Task: estimate the GGA-PBEsol result for substitutional Be on the Si site in 3C-SiC (charge state -1, 1 unpaired electron) (remark: its small supercell probably lowers the symmetry; from a small supercell, whose images affect the defect strongly; sensitive to a small gap between the defect's levels).
Answer: on-site force constant of Be (softest direction) 5.8 eV/Å², on-site force constant of Be (intermediate direction) 9.7 eV/Å² and on-site force constant of Be (stiffest direction) 11.5 eV/Å²

Q: What does r²SCAN give for substitutional Be on the Zn site in wurtzite ZnO (charge state q = 0)?
A: The on-site force constant of Be (softest direction) is 10.6 eV/Å², the on-site force constant of Be (intermediate direction) is 10.6 eV/Å² and the on-site force constant of Be (stiffest direction) is 11.1 eV/Å².